Calculated properties

We ran r2SCAN meta-GGA on Zr2Be2Al (space group P4/mbm) and found that its absorption of a small sphere in water (400 to 700 nm) is 15 μm²/μm³ and its absorption of a small sphere in water (700 to 1350 nm) is 4.4 μm²/μm³.
We ran r2SCAN meta-GGA on tetragonal intermetallic Sc3Ir2Au (space group P4/mmm) and found that its colour CIELAB (L*) is 74, its colour CIELAB (a*) is 6, its colour CIELAB (b*) is 17 and its colour CIELAB (C*) is 18.
When NaNd3GeS7 (space group P63) is calculated with r2SCAN meta-GGA, the electron density of states mass is 1.5 m_e, the effective density of conduction states at 300 K is 4.6e+19 per cm³, the distance to the next conduction band is 0.29 eV, the hole mass is 1.7 m_e, the hole density of states mass is 2.6 m_e and the effective density of valence states at 300 K is 1e+20 per cm³.
We ran r2SCAN meta-GGA on rhombohedral barium aluminum iridium oxide (Ba2AlIr3O12) (space group R-3m) and found that its nearest neighbours (Al–O) is 1.84 Å, its nearest neighbours (Ir–O) is 1.86 Å and its nearest neighbours (Ba–O) is 2.88 Å.